Computed values

Calculations on monoclinic MoPO5 (space group C2/c) with r²SCAN (remark: doubtful) yield a minimum distance from P to its nearest neighbors of 1.523 Å.

Calculations on hexagonal ordered Si0.5Sn0.5 (space group P63mc) with PET-OMAD-S (machine-learned potential) yield a mean atomic volume of 26.9 Å³/atom.

With HSE12s, we obtain for NaScS2 (space group P63/mmc) a computed smallest valence-to-conduction band gap at the same k-point of 3.599 eV.

With MACE-MPA-0 (machine-learned potential), we obtain for orthorhombic TaWMo4CuIr (space group Pmm2) a mean atomic volume of 15.5 Å³/atom.

Calculations on monoclinic Hf6C3N (space group C2) with SOGGA yield a D(E) averaged from about 0.2 eV below to about 0.2 eV above EF of 0.407 states/eV per atom.

With PBEsol, we obtain for Co2Pt3Ni3 (space group Pm) an enthalpy of formation of -0.07 eV per atom.

Calculations on rhombohedral MgAl2O4 (space group R3m) with HSEsol (remark: doubtful) yield a direction-averaged hole mass mh (harmonic mean) of 2.064 mₑ.

With r²SCAN, we obtain for orthorhombic K2CuAgHf2O6 (space group Amm2) a median of the optical transition energies of 7.673 eV.

With RPA@r²SCAN, we obtain for rhombohedral MgRu4Ga3 (space group R-3m) an enthalpy of formation of -0.24 eV per atom.

Calculations on ZrWMn4 (space group F-43m) with MS2 yield an enthalpy of formation of 0.04 eV per atom.

Calculations on Sc6UO12 (space group R-3) with PBEsol yield a mean atomic volume of 11.7 Å³/atom.

With r²SCAN, we obtain for orthorhombic Na2MnS2 (space group Ibam) (remark: not the ground state) a transverse elastic wave velocity in the polycrystal of 2.366 km s⁻¹ and a θD from elastic constants of 281.6 K.

Calculations on rhombohedral Ni2SSe2 (space group R-3m) (at 6 GPa) with r²SCAN+rVV10 yield a unit-cell parameter a of 3.405 Å, a unit-cell edge length c of 22.33 Å, a ρ_calc of 6.830 g/cm³, a mean nearest-neighbor separation of 2.333 Å, a minimum distance from S to its nearest neighbors of 2.400 Å and a d_max from S to its first coordination shell of 2.400 Å.

With MS-B86bl, we obtain for Sc4AuHgC2 (space group P-6m2) a D(E) averaged from about 0.2 eV below to about 0.2 eV above EF of 0.717 states/eV per atom.

With PBEsol, we obtain for tetragonal TiNi2Pt (space group P4/mmm) (+1.5% biaxial strain in the (001) plane) a mean atomic volume of 12.7 Å³/atom.

Calculations on orthorhombic Ni5In3 (space group Cmmm) (-0.8% biaxial strain in the (010) plane) with SevenNet-l3i5 (machine-learned potential) yield a mean atomic volume of 14.4 Å³/atom.

Calculations on cubic BaB6 (space group Pm-3m) with optB88-vdW yield an incompressibility of 144 GPa.

Calculations on In2Ga2ZnCuO8 (space group Pm) (+2% uniaxial strain along [010]) with PBEsol yield a mean atomic volume of 11.7 Å³/atom.

Calculations on monoclinic TaF3Br (space group C2/m) with TASK (remark: doubtful) yield a direction-averaged hole mass mh (harmonic mean) of 2.236 mₑ.

With PBEsol, we obtain for orthorhombic GaB2As2Sb (space group Imm2) (-0.5% biaxial strain in the (100) plane) a D(E) averaged from about 0.2 eV below to about 0.2 eV above EF of 0.177 states/eV per atom, an energy difference ΔE with respect to the unstrained lattice of 0.684 meV/atom and an average in-plane stress (tensile positive) of -1.123 GPa.

With HSE06, we obtain for rhombohedral CuGaSi2O6 (space group R3) (-1% biaxial strain in the (0001) plane) a computed smallest valence-to-conduction band gap at the same k-point of 2.754 eV, an energy difference ΔE with respect to the unstrained lattice of 3.342 meV/atom and an average in-plane stress (tensile positive) of -5.723 GPa.

With r²SCAN, we obtain for tetragonal Hf3FeIr2 (space group P4/mmm) (+2.4% biaxial strain in the (001) plane, other dimensions held) (remark: doubtful) a D(E) averaged from about 0.2 eV below to about 0.2 eV above EF of 0.633 states/eV per atom.

With HSE06, we obtain for tetragonal IrCoNi4Al6 (space group I4mm) a computed band gap Eg of 0.00 eV.

Calculations on hexagonal ScP (space group P63/mmc) (started as NiAs type) with SOGGA yield a computed band gap Eg of 0.00 eV. In the lab, ScP (Fm-3m) shows a band gap of 1.1 eV.